According to DFT-PBEsol, BeCd2O3 (space group Cmc21) has a bulk modulus B of 134 GPa.